{"compound": "BSCl", "space_group": "P3m1", "method": "optB86b-vdW", "barrier height for layer gliding [meV Å⁻²]": 0.73, "sliding energy barrier (higher value if there are two interlayer gaps) [meV Å⁻²]": 0.73}
{"compound": "Zn₂P₂S₆", "space_group": "C2/m", "method": "r2SCAN+rVV10", "barrier height for layer gliding [meV Å⁻²]": 1.19, "sliding energy barrier (higher value if there are two interlayer gaps) [meV Å⁻²]": 1.19}
{"compound": "GeV2F12", "space_group": "P21", "method": "r2SCAN+U+rVV10", "barrier height for layer gliding [meV Å⁻²]": 1.40, "sliding energy barrier (higher value if there are two interlayer gaps) [meV Å⁻²]": 1.40}
{"compound": "BSe", "space_group": "Cmc2₁", "method": "r2SCAN+rVV10", "barrier height for layer gliding [meV Å⁻²]": 0.90, "sliding energy barrier (higher value if there are two interlayer gaps) [meV Å⁻²]": 0.90}
{"compound": "AgGaP2S6", "space_group": "P312", "method": "r2SCAN+rVV10", "barrier height for layer gliding [meV Å⁻²]": 1.14}